Computed values

| Formula | Space group | System | Functional | Remark | Result |
|---|---|---|---|---|---|
| SiH3CH3(ads) → SiH2CH3(ads) + H(ads) on HfSi(210) (Si termination, b < c < a setting) | - | - | harmonic transition-state theory on RPBE//rev-vdW-DF2 | - | log10 of the forward rate constant in s⁻¹ at 200 °C 11.5; log10 of the forward rate constant in s⁻¹ at 300 °C 11.8; log10 of the forward rate constant in s⁻¹ at 400 °C 12.0; log10 of the reverse rate coefficient in s⁻¹ per surface site at 300 °C, for unit coverages of the reacting species 11.0; log10 of the reactive sticking coefficient at 300 °C -1.0 |
| monoclinic (P21/c) Hf0.5Zr0.5O2 with Ni on 9.38% of the cation sites and compensating vacancies on 4.69% of the O sites | - | stress-free, one quasi-random Zr15Hf14Ni3O61 cell | HSE06 on r2SCAN+rVV10 geometries | not checked against measurements | theoretical band-gap energy (counting any defect levels) 4.3 eV |
| Ta in place of Hf paired with N in place of O at the 180° domain wall on (010) in polar orthorhombic (Pca21) HfO2 | - | DW with no tetragonal-mode reversal or polar-layer shift, charge state 0, complex at (0, 0, 0) and (0.25, -0.25, 0.25) of the nonpolar parent, 3-coordinate O site, 53 Å² of DW per complex | LDA on r2SCAN+rVV10 geometries | not checked against measurements | defect–domain-wall binding energy (positive = attractive) 0.108 eV; magnitude of the energy change of the defect from one domain to the other 0.474 eV |
| Pt in place of one Rh atom 0.5 Å below the Si-terminated MnP-type RhSi(011) surface | - | axes b < a < c | rev-vdW-DF2 | - | height of Pt relative to the top atomic plane of the clean surface -0.49 Å; off-center displacement of Pt 0.06 Å; nearest Pt–Si separation 2.43 Å; nearest Pt–Rh separation 2.80 Å; AIM atomic charge q_Pt -1.17 e; maximum relaxation distance of any host atom 0.09 Å |
| m-HfO2 (010) slab in vacuum (P21/c, 6 cation layers) | - | ε∥ = -3% (biaxial), no surface passivation | r2SCAN+rVV10 | not checked against measurements | mean nearest-neighbor cation–anion distance in cation layer 1 from the surface (two-face average) 2.052 Å; mean nearest-neighbor cation–anion distance in cation layer 2 from the surface (two-face average) 2.104 Å; mean nearest-neighbor cation–anion distance in cation layer 3 from the surface (two-face average) 2.103 Å |
| exit-channel complex of the gas-phase MoOCl4 + Al(CH3)3 → MoO(CH3)Cl3 + Al(CH3)2Cl ligand exchange | - | multiplicity = 1 | ωB97X-D3(BJ) | - | scissile Mo–Cl bond distance 2.68 Å; Mayer bond index of the Mo-Cl bond that the reaction cleaves 0.50; scissile Al–C bond distance 3.69 Å; Mayer bond index of the Al-C bond that the reaction cleaves 0.00; Mo–C distance (bond formed in the reaction) 2.12 Å; Mo–C Mayer BO (bond made in the reaction) 1.10 |
| W (tungsten) | No. 229 | unsupported (111) film with a thickness of 1.83 nm, made, 20 ML, T = 300 K, I ∥ [10-1] | PBEsol + non-self-consistent spin-orbit coupling on rescaled r2SCAN geometries | not checked against measurements | G_ball/W (ΔEF = -0.2 eV) 9.78 G₀/nm; G_ball/W (ΔEF = -0.1 eV) 9.85 G₀/nm; G_ball/W (ΔEF = +0.1 eV) 7.22 G₀/nm; G_ball/W (ΔEF = +0.2 eV) 6.90 G₀/nm |
| aqueous cleavage of the Si-C bond of Si(OH)3-CH2SiH3 (a cluster model of SiC or SiCO) by water (helped by ethylenediamine) | - | associative pathway, 3 additional explicit waters, etchant concentration 1 mol/L | LC-ωPBE-D3(BJ)/SMD//B3LYP-D4 | this method missed its lab check | ΔG of the reactant complex vs. separated reactants (25 °C) 5.0 kJ mol⁻¹; Gibbs free energy difference ΔG at 25 °C of transition state 1 (Si-O formation accompanied by H transfer) with respect to the sum of the isolated reactants 61.9 kJ mol⁻¹; relative Gibbs energy of the intermediate adduct (25 °C, separated reactants taken as zero) 47.3 kJ mol⁻¹; G_rel(TS2) at 25 °C (Si–C bond rupture and H transfer, separated reactants = 0) 129.1 kJ mol⁻¹; product-complex free energy at 25 °C, referenced to the free reactants -75.1 kJ mol⁻¹ |
| gas-phase reaction Ge(NMe2)4 + HF → GeF(NMe2)3 + HNMe2 | - | - | transition-state theory on CCSD(T)//PBE0-D3(BJ) | not checked against measurements; the reactants first form a complex; the barrier from the reactants' complex may be much higher | log10 of the reaction frequency per molecule (s⁻¹) in 100 Pa of co-reactant at 200 °C 1.8; log10 of the reaction frequency per molecule (s⁻¹) in 100 Pa of co-reactant at 300 °C 2.0; log10 of the reaction frequency per molecule (s⁻¹) in 100 Pa of co-reactant at 400 °C 2.1 |
| gas-phase dissociative ionization e⁻ + BCl(OEt) → B(OEt) + Cl⁺ + 2 e⁻ | - | - | r2SCAN-D4//ωB97X-D3(BJ) | not checked against measurements | minimum energy thermochemically required for the reaction at 0 K 16.57 eV |
| gas-phase reaction Se(OEt)2 → Se(OEt) + OEt | - | - | a collision-limit estimate on r2SCAN-D4//PBE0-D3(BJ) | not checked against measurements | log10 of the upper limit to the high-pressure-limit rate constant (s⁻¹) at 200 °C -4.2; log10 of the upper limit to the high-pressure-limit rate constant (s⁻¹) at 300 °C 0.1; log10 of the upper limit to the high-pressure-limit rate constant (s⁻¹) at 400 °C 3.1 |
| isolated Cr atom on free-standing Stone-Wales-defected graphene | - | transition-state structure for through-plane migration across the sheet | r2SCAN+rVV10 | the atom heals the defect | atom-to-midplane distance of the sheet 0.77 Å; Bader effective charge of Cr, positive for electron loss 1.20 e; Hirshfeld magnetic moment of Cr 3.02 μ_B; total magnetisation 2 μ_B; minimum Cr–C separation 1.89 Å; E_def of the sheet 7.74 eV |
| amorphous Ga2O3 | - | Ga atom (bonded to 4 O; 2.25 Å from the defect) at interstitial H (charge -1; as H on metal; nearest metals Ga at 1.5 Å, Ga at 2.3 Å, Ga at 3.0 Å, Ga at 3.4 Å and Ga at 3.5 Å) | LAK on r2SCAN geometries | such values missed their lab check; a learned potential made the glass; usually not the lowest form at this charge; includes a lasting rearrangement of the glass | nuclear quadrupole coupling constant C_Q of ⁷¹Ga 17.2 MHz |
| dissociative electron attachment to gas-phase CoCl2(C2H4) yielding Cl⁻ and CoCl(C2H4) | - | - | ωB97M-V//ωB97X-D3(BJ) | not checked against measurements | minimum energy thermochemically required for the reaction at 0 K -0.56 eV |
| Cu4 supported on (2×1)-reconstructed Si0.5Ge0.5(100) with a single H bonded to each atom of every surface dimer | - | lowest-lying isomer found, unreacted with the support | HSE06+D3(BJ)//r2SCAN+rVV10 | the same calculation in r2SCAN+rVV10 missed its lab check; rests on an intact structure that is metastable against reacting with the surface; the flat form isn't level | average binding energy per atom of the supported cluster, free-atom reference (positive = bound) 2.28 eV; fragmentation energy into adsorbed clusters of 2 and 2 atoms 0.71 eV |
| subsurface interstitial B under the Si-terminated CoSi2(111) surface | - | 2.0 B atoms/nm², most stable site up to 2.58 Å deep | r2SCAN+rVV10 on rescaled rev-vdW-DF2 geometries | the same calculation in rev-vdW-DF2 missed its lab check on pure metals; the thin clean slab is slightly more stable with its upper planes slid; metastable, as a structure with a displaced host atom lies over 1 eV lower | absorption energy of B relative to BH3(g) − 3/2 H2(g) (negative = exothermic) 1.09 eV; energy relative to adsorbed B 1.31 eV |